Computed values

Within SCAN+rVV10, Ir substituting for Pt (11-fold site) in Pt2Si [P31m] (1 in 18) is found to have a substitutional energy of 0.9 eV.